First-principles data

AlHF adsorbed on the Al-terminated (110) surface of γ-TiAl by rev-vdW-DF2 -> shortest bond from adsorbate Al to surface Ti 2.66 Å, shortest bond from adsorbate Al to surface Al 2.76 Å, shortest bond from adsorbate F to surface Al 1.87 Å, Al-F bond length within the adsorbate 1.88 Å, Al-H bond length within the adsorbate 1.59 Å
AlF3 adsorbed on Al-terminated Al3Ti(110) by rev-vdW-DF2 -> shortest bond from adsorbate Al to surface Ti 2.76 Å, shortest bond from adsorbate Al to surface Al 2.82 Å, shortest bond from adsorbate F to surface Al 1.90 Å, longest Al-F bond length within the adsorbate 1.84 Å
AlH3(NMe3) adsorbed on bare C54-TiSi2(001), molecular adsorption, coverage 0.64 nm⁻² by r2SCAN+rVV10 (remark: the thin slab distorts; the surface is metastable, as it has a lower form) -> shortest bond from adsorbate Al to surface Ti 3.01 Å, shortest bond from adsorbate Al to surface Si 2.59 Å, shortest bond from adsorbate H to surface Ti 1.85 Å, largest change in Al-H bond length on adsorption 0.184 Å, largest change in Al-N bond length on adsorption 0.074 Å